- O vacancy near the amorphous Y2O3/amorphous SiO2 interface, z = 5.6 Å into a-SiO2 (z = 0 at interface 1), bonding neighbors: 2 Si: HSE06 hybrid DFT (remark: one site in one model; includes a wider rearrangement of the stack; an unsure charge correction; this method missed its lab check) trap energy E_T − E_V for the +2/0 transition, with respect to the a-Y2O3 valence band 1.67 eV, thermodynamic transition level (+2/0), energy below the conduction band minimum of amorphous Y2O3 3.48 eV, trap energy E_T − E_V for the +2/0 transition, with respect to the a-SiO2 valence band 3.10 eV, thermodynamic transition level (+2/0), energy below the conduction band minimum of amorphous SiO2 4.37 eV